DFT results

Task: estimate the r²SCAN+rVV10 result for Pca2₁ ZrO₂ with 6.25% Ti on the cation sites ((111) thin film under +3% biaxial strain, one quasirandom Zr₃₀Ti₂O₆₄ supercell) (remark: not checked against measurements; the polar phase is strongly distorted).
Answer: mean static permittivity (at fixed strain) 35.9, static permittivity normal to the film (at fixed strain) 38.2, mean optical permittivity 5.09, static permittivity along the long axis a (at fixed strain) 22.2, static permittivity along b (at fixed strain) 37.2 and static permittivity along the polar axis c (at fixed strain) 48.3

Q: What does r²SCAN give for P42/nmc-phase HfO₂ whose cation sites are 3.12% Ba and whose O sites are 1.56% vacant, the vacancies compensating the dopant (film constrained in plane to the (001) net of the polar phase, biaxially strained by -2%, own lowest-energy orientation, alloy modeled by one Hf₃₁BaO₆₃ SQS) (remark: the same calculation in r2SCAN+rVV10 missed its lab check; the tetragonal cell is distorted, and is tetragonal only on average)?
A: The mean static permittivity (at fixed strain) is 30.6, the static permittivity normal to the film (at fixed strain, with its fourfold axis in the film's plane) is 28.4, the lowest principal static permittivity (at fixed strain) is 26.0, the middle principal static permittivity (at fixed strain) is 28.0 and the highest principal static permittivity (at fixed strain) is 37.9.

Q: What does GGA-PBEsol give for Zn/Ta-substituted SrTiO₃ in the perovskite structure (1 Ti-site Zn and 2 Ti-site Ta per 8 f.u.) (lowest-energy configuration found, zero stress, space group P1, pseudocubic axes a ≤ b ≤ c, single-domain response at 0 K and constant strain) (remark: the same calculation in r2SCAN+rVV10 missed its lab check; a very soft mode makes the permittivity uncertain along one axis; the cell is polar, so this may be a frozen ferroelectric's response; omits the quantum motion that keeps real SrTiO3 non-polar)?
A: The mean static permittivity is 173, the static permittivity along a is 257, the static permittivity along b is 194 and the static permittivity along c is 69.0.

Q: What does r²SCAN+rVV10 with PBEsol's Born charges and ε∞ give for perovskite-structured SrZrO₃ (monodomain P21/c phase under (111) epitaxial strain of -2%, referred to pseudocubic axes a ≤ b ≤ c, fixed-strain response at 0 K) (remark: not checked against measurements)?
A: The mean static permittivity is 29.8, the static permittivity normal to the film is 33.5, the static permittivity along a is 30.2, the static permittivity along b is 29.5 and the static permittivity along c is 29.5.

Task: estimate the GGA-PBEsol result for t-HfO₂ (P42/nmc) (in-plane lattice fixed to the polar phase's (101) plane at +2% biaxial strain, most stable orientation of this phase) (remark: the same calculation in r2SCAN+rVV10 missed its lab check; the tetragonal cell is distorted, and is tetragonal only on average).
Answer: mean static permittivity (at fixed strain) 35.9, static permittivity normal to the film (at fixed strain, with its fourfold axis at about 45° to the film's normal) 30.5, lowest principal static permittivity (at fixed strain) 19.3, middle principal static permittivity (at fixed strain) 40.5 and highest principal static permittivity (at fixed strain) 47.9

Task: estimate the r²SCAN+rVV10 result for polar orthorhombic (Pca21) ZrO₂ with Sr on 3.12% of the cation sites and compensating vacancies on 1.56% of the O sites ((001) thin film under +1% biaxial strain, one quasirandom Zr₃₁SrO₆₃ supercell) (remark: not checked against measurements).
Answer: mean static permittivity (at fixed strain) 26.3, static permittivity normal to the film (at fixed strain) 28.5, mean optical permittivity 4.99, static permittivity along the long axis a (at fixed strain) 22.3, static permittivity along b (at fixed strain) 28.2 and static permittivity along the polar axis c (at fixed strain) 28.5

Task: estimate the r²SCAN+rVV10 with PBEsol's Born charges and ε∞ result for Ruddlesden-Popper-type Sr₃Ti₂O₇ with 2 La and 2 Sc substituting for Sr and Ti, respectively, per 2 formula units (lowest arrangement found, stress-free, space group P-1, the ideal Ruddlesden-Popper cell's axes a ≤ b, single domain at 0 K and fixed strain) (remark: this method missed its lab check; a very soft mode makes the permittivity uncertain along one axis).
Answer: mean static permittivity 45.5, static permittivity along a 56.2, static permittivity along b 51.6 and static permittivity along c 28.7

Task: estimate the LDA result for polar orthorhombic (Pca21) Hf₀.₅Zr₀.₅O₂ with Ca on 3.12% of the cation sites and compensating vacancies on 1.56% of the O sites ((001) thin film under -1% biaxial strain, one quasirandom Zr₁₆Hf₁₅CaO₆₃ supercell) (remark: not checked against measurements).
Answer: mean static permittivity (at fixed strain) 22.3, static permittivity normal to the film (at fixed strain) 24.2, mean optical permittivity 5.27, static permittivity along the long axis a (at fixed strain) 19.4, static permittivity along b (at fixed strain) 23.5 and static permittivity along the polar axis c (at fixed strain) 24.2

Task: estimate the r²SCAN result for P21/c Hf₀.₅Zr₀.₅O₂ with 3.12% of the cations replaced by Mg, charge-balanced by O vacancies at 1.56% site concentration (film constrained in plane to the (111) net of the polar phase, biaxially strained by -2%, own lowest-energy orientation, alloy modeled by one Zr₁₆Hf₁₅MgO₆₃ SQS) (remark: not checked against measurements; the monoclinic phase is strongly distorted).
Answer: mean static permittivity (at fixed strain) 21.7, static permittivity normal to the film (at fixed strain, with its long axis at about 55° to the film's normal, its twofold axis at about 55° to the film's normal and the normal within its acute angle) 20.8, mean optical permittivity 4.64, lowest principal static permittivity (at fixed strain) 16.0, middle principal static permittivity (at fixed strain) 21.2 and highest principal static permittivity (at fixed strain) 28.0

Q: What does r²SCAN+rVV10 with PBEsol's Born charges and ε∞ give for an anatase cell of 8 TiO₂ units with lutetium replacing 1 of the titanium atoms and 1 H in the interstices (most stable configuration found, fully relaxed cell, monoclinic Cm, parent anatase axes with a ≤ b, monodomain, constant strain, T = 0 K) (remark: this method missed its lab check; the cell is polar, so this may be a frozen ferroelectric's response)?
A: The mean static permittivity is 47.9, the static permittivity along a is 45.4, the static permittivity along b is 75.1 and the static permittivity along c is 23.3.

Task: estimate the LDA result for P42/nmc-phase HfO₂ whose cation sites are 6.25% Gd and whose O sites are 1.56% vacant, the vacancies compensating the dopant (film constrained in plane to the (001) net of the polar phase, biaxially strained by -1%, own lowest-energy orientation, alloy modeled by one Hf₃₀Gd₂O₆₃ SQS) (remark: the same calculation in r2SCAN+rVV10 missed its lab check; functionals disagree widely).
Answer: mean static permittivity (at fixed strain) 43.6, static permittivity normal to the film (at fixed strain, with its fourfold axis in the film's plane) 54.9, lowest principal static permittivity (at fixed strain) 21.0, middle principal static permittivity (at fixed strain) 45.1 and highest principal static permittivity (at fixed strain) 64.8

Task: estimate the r²SCAN+rVV10 result for Hf₀.₅Zr₀.₅O₂ (polar orthorhombic, Pca2_1) co-doped with La on 12.5% and Si on 6.25% of cation sites, with charge-compensating vacancies on 3.12% of the O sublattice (no applied stress, one SQS realization with cell contents Hf₁₃Zr₁₃La₄Si₂O₆₂).
Answer: mean static permittivity (at fixed strain) 25.1, static permittivity along the long axis a (at fixed strain) 24.6, static permittivity along b (at fixed strain) 24.0 and static permittivity along the polar axis c (at fixed strain) 26.7

Q: What does r²SCAN give for Hf₀.₅Zr₀.₅O₂ in the polar orthorhombic Pca2_1 structure with Y replacing 6.25% of the cations and O vacancies on 1.56% (compensating) and 1.56% (uncompensated) of the O sites (no applied stress, one SQS realization with cell contents Hf₁₅Zr₁₅Y₂O₆₂) (remark: not checked against measurements)?
A: The mean static permittivity (at fixed strain) is 23.9, the mean optical permittivity is 5.02, the static permittivity along the long axis a (at fixed strain) is 20.6, the static permittivity along b (at fixed strain) is 25.1 and the static permittivity along the polar axis c (at fixed strain) is 25.9.

Q: What does LDA give for monoclinic (P21/c) Hf0.5Zr0.5O2 with Sr on 3.12% of the cation sites and compensating vacancies on 1.56% of the O sites (clamped to the polar phase's (001) plane at +2% biaxial strain, in its own lowest orientation, one quasi-random Zr16Hf15SrO63 cell) (remark: not checked against measurements)?
A: The mean static permittivity (at fixed strain) is 18.4, the static permittivity normal to the film (at fixed strain, with its long axis in the film's plane and its twofold axis in the film's plane) is 20.8, the mean optical permittivity is 5.06, the lowest principal static permittivity (at fixed strain) is 15.6, the middle principal static permittivity (at fixed strain) is 18.8 and the highest principal static permittivity (at fixed strain) is 20.8.

Task: estimate the GGA-PBEsol result for Ruddlesden-Popper-type Sr₂HfO₄ ((001) film at -2% biaxial strain, space group Pbca, the ideal Ruddlesden-Popper cell's axes a ≤ b, single domain at 0 K and fixed strain) (remark: not checked against measurements).
Answer: mean static permittivity 23.4, static permittivity normal to the film 14.5, static permittivity along a 27.8, static permittivity along b 27.8 and static permittivity along c 14.5

Task: estimate the r²SCAN result for monoclinic (P21/c) HfO2 with Si on 6.25% of the cation sites (clamped to the polar phase's (001) plane at -3% biaxial strain, in its own lowest orientation, one quasi-random Hf30Si2O64 cell) (remark: not checked against measurements).
Answer: mean static permittivity (at fixed strain) 18.0, static permittivity normal to the film (at fixed strain, with its long axis along the film's normal and its twofold axis in the film's plane) 15.4, mean optical permittivity 4.52, lowest principal static permittivity (at fixed strain) 15.2, middle principal static permittivity (at fixed strain) 18.7 and highest principal static permittivity (at fixed strain) 20.1

Q: What does r²SCAN+rVV10 give for monoclinic Hf₀.₇₅Zr₀.₂₅O₂ (P21/c) missing 3.12% of its O atoms, with the resulting vacancies uncompensated (no applied stress, one SQS realization with cell contents Hf₂₄Zr₈O₆₂) (remark: not checked against measurements)?
A: The mean static permittivity (at fixed strain) is 18.1, the mean optical permittivity is 5.04, the lowest principal static permittivity (at fixed strain) is 14.9, the middle principal static permittivity (at fixed strain) is 18.7 and the highest principal static permittivity (at fixed strain) is 20.7.

Task: estimate the HSE result for tetragonal (P42/nmc) Hf0.5Zr0.5O2 with Ca on 9.38% of the cation sites and compensating vacancies on 4.69% of the O sites (stress-free, one quasi-random Zr15Hf14Ca3O61 cell) (remark: the same calculation in r2SCAN+rVV10 missed its lab check; the tetragonal cell is distorted, and is tetragonal only on average; nearer to cubic than to tetragonal).
Answer: mean static permittivity (at fixed strain) 25.0, lowest principal static permittivity (at fixed strain) 21.4, middle principal static permittivity (at fixed strain) 25.5 and highest principal static permittivity (at fixed strain) 28.2

Task: estimate the r²SCAN+rVV10 result for tetragonal (P42/nmc) Hf₀.₅Zr₀.₅O₂ co-doped with 3.12 at.% Ga and 3.12 at.% Ta (cation basis) (no applied stress, one SQS realization with cell contents Hf₁₅Zr₁₅GaTaO₆₄) (remark: this method missed its lab check).
Answer: mean static permittivity (at fixed strain) 57.6, lowest principal static permittivity (at fixed strain) 17.9, middle principal static permittivity (at fixed strain) 66.0 and highest principal static permittivity (at fixed strain) 89.0

Task: estimate the r²SCAN+rVV10 result for tetragonal (P42/nmc) HfO2 with Al on 12.5% of the cation sites and compensating vacancies on 3.12% of the O sites (clamped to the polar phase's (111) plane at 0% biaxial strain, in its own lowest orientation, one quasi-random Hf28Al4O62 cell) (remark: this method missed its lab check; the tetragonal cell is distorted, and is tetragonal only on average).
Answer: mean static permittivity (at fixed strain) 23.0, static permittivity normal to the film (at fixed strain, with its fourfold axis at about 55° to the film's normal) 23.2, lowest principal static permittivity (at fixed strain) 18.1, middle principal static permittivity (at fixed strain) 23.6 and highest principal static permittivity (at fixed strain) 27.4

Task: estimate the r²SCAN+rVV10 with PBEsol's Born charges and ε∞ result for rutile TiO2 with 1 Be for Ti and 2 Ta for Ti in 8 formula units (lowest arrangement found, stress-free, space group Cm, the ideal rutile cell's axes a ≤ b, single domain at 0 K and fixed strain) (remark: this method missed its lab check; the rutile cell is partly reconstructed; the cell is polar, so this may be a frozen ferroelectric's response; undoped rutile TiO2 comes out much too soft).
Answer: mean static permittivity 70.1, static permittivity along a 56.9, static permittivity along b 98.8 and static permittivity along c 54.5

Q: What does r²SCAN+rVV10 with PBEsol's Born charges and ε∞ give for perovskite-type BaTiO₃ in which hafnium replaces 7 of the titanium atoms in 8 formula units (one quasi-random cell, stress-free, space group Pm-3m, pseudocubic axes a ≤ b ≤ c, single domain at 0 K and fixed strain) (remark: this method missed its lab check)?
A: The mean static permittivity is 109, the static permittivity along a is 109, the static permittivity along b is 109 and the static permittivity along c is 109.

Task: estimate the LDA result for Ruddlesden-Popper-type Sr₂TiO₄ with 1 La and 1 Al substituting for Sr and Ti, respectively, per 4 formula units (lowest arrangement found, stress-free, space group Pmm2, the ideal Ruddlesden-Popper cell's axes a ≤ b, single domain at 0 K and fixed strain) (remark: the same calculation in r2SCAN+rVV10 missed its lab check).
Answer: mean static permittivity 39.3, static permittivity along a 49.4, static permittivity along b 49.4 and static permittivity along c 19.2

Q: What does LDA give for rutile-type TiO₂ ((100) film strained 25% of the way to the lattice of RhO2, space group Pnnm, the ideal rutile cell's axes, single domain at 0 K and fixed strain) (remark: the same calculation in r2SCAN+rVV10 missed its lab check; functionals disagree on whether it's polar; undoped rutile TiO2 comes out much too soft)?
A: The mean static permittivity is 362, the static permittivity normal to the film is 251, the static permittivity along a is 251, the static permittivity along b is 233 and the static permittivity along c is 600.